Simulation summary

When phosphorus at the silicon position adjacent to arsenic at the silicon position in low quartz (silicon(IV) oxide) (charge -1, spin 1/2, about C1 symmetry, nucleus: O with 1 Si at 1.58 Å and 1 As at 2.07 Å, 2.07 Å from the atom with the most spin) is calculated with PBEsol on HSE06 geometries (remark: this charge is never the stable one), the a_iso(¹⁷O) is 0.29 MHz, the axial component of the ¹⁷O hyperfine tensor, (A∥ − A_iso)/2 is -9.32 MHz and the net unpaired spin inside the atomic Voronoi polyhedron is 0.058 electrons.